Q: What does DD-RSH-CAM give for a Fe atom occupying a Zn lattice site (Fe_Zn) in zinc-blende ZnS (F-43m)?
A: The distance from the Fe atom to its nearest neighbour, S (charge +1) is 2.30 Å, the displacement of the Fe atom from the lattice site (charge +1) is 0.02 Å, the distance from the Fe atom to its nearest neighbour, S (charge 0) is 2.37 Å and the displacement of the Fe atom from the lattice site (charge 0) is 0.02 Å.